[RPBE//r²SCAN+rVV10] hydroxylated (010) surface of β-Ga2O3, with terminal and bridging OH at 5.8 and 5.8 nm⁻² respectively, etch step *Ga + *OH + HF(g) + NH3(g) → *Ga-F + H2O(g) + NH3(g) (HF turning OH into H2O, with NH3 as the proton's relay), supercell cross-section 1.37 nm² (remark: not checked against measurements; a better way to the gas may need less): E(both gaseous products desorbed) − E(both adsorbed) = 1.03 eV
[HSE06-D3(BJ)//r²SCAN+rVV10 with a ωB97M-V cluster correction] (10-10) surface of β-Si3N4 terminated by NH2 (4.5 nm⁻²) and NH (4.5 nm⁻²), etch step (*N)3Si(NH2) + HF(g) + H2O(g) → (*N)3SiF + H2O(g) + NH3(g) (HF replacing NH2, with H2O as the proton's relay), supercell cross-section 1.32 nm² (remark: not checked against measurements; a better way to the gas may need less): E(both gaseous products desorbed) − E(both adsorbed) = 1.04 eV